Computed values

formula	system	method	remark	log₁₀(k/s⁻¹) at 200 °C	log₁₀(k/s⁻¹) at 300 °C	log₁₀(k/s⁻¹) at 400 °C
outward diffusion of N at the Ru(10-10) surface	the most weakly bound atom of an adsorbed layer of 10.1 N atoms/nm² (7 per cell), with the others left on the surface, from its most stable site 2.15 to 4.3 Å deep to that up to 2.15 Å deep	RPBE + harmonic transition-state theory on rescaled rev-vdW-DF2 geometries and vibrations	not checked against measurements; the saddle leads to a state with another adatom moved	2.8	4.5	5.8